DFT results

Formula; Space group; Method; Computed energy band gap [eV]; expt.
Rb2CeSnS4; P2/m; HSE06 hybrid DFT; 0.91; -
Na6O(AsO4)Br; F-43m; HSE06 hybrid DFT; 3.58; -
BaSr2CaCl8; Pmmm; HSE06 hybrid DFT; 6.59; -
MnSbSe2Br; Pnma; HSE06 hybrid DFT; 2.06; -
Cs2NiBrCl6; I4/mmm; r²SCAN+U+rVV10; 0.43; -
P2S7; P-1; HSE06 hybrid DFT; 2.73; -
KTeO2Br; P21/m; HSE06 hybrid DFT; 3.55; -
LaPd7As2; I4/mmm; r2SCAN meta-GGA; 0.00; -
Te2Se; P63mc; GW (G0W0 from r²SCAN); 0.70; -
RaCuAmS3; Cmcm; HSE06 hybrid DFT; 1.19; -
Cu2InSe3; Cc; r2SCAN meta-GGA; 0.00; -
Al2S3; Cmc21; HSE06 hybrid DFT; 3.66; Al2S3 (α, P61): band gap = 4.1 eV (300 K)
Bi3AlTe6; Cmc21; HSE06 hybrid DFT; 0.79; -
KInNbCl6; P-31c; HSE06 hybrid DFT; 1.17; -
Cs3CuTeS9; Cmce; HSE06 hybrid DFT; 2.36; -
BaCuP; P63/mmc; HSE06 hybrid DFT; 0.30; -
Sr8Au2Sn; C2/m; r2SCAN meta-GGA; 0.00; -
HgRuF6; P-1; HSE06 hybrid DFT; 2.04; -
BiAl2Te4; P4/nnc; HSE06 hybrid DFT; 2.13; -
Na3Mn3FeS8; R-3m; HSE06 hybrid DFT; 0.00; -
Tl5SbSe6; C2/m; r²SCAN+rVV10; 0.00; -
LiGaSnF6; P312; HSE06 hybrid DFT; 5.21; -
RbMn(PO4)2; P-1; r²SCAN+U; 0.20; -
Ba4Zr3TiO12; I4mm; HSE06 hybrid DFT; 4.15; -